Simulation summary

compound, space group, system, theory, remark, expansion perpendicular to the sheet [angstrom]
copper, #225, "(111) cleavage through a layer of substitutional Sn on Cu sites, 4.52 Sn per nm² or 1 per 4 primitive cells of the plane, neutral cell, cut between atomic planes 2.06 Å apart, with Sn in the crystal before cleaving", DFT (r2SCAN), estimated from the stress that remains, 0.24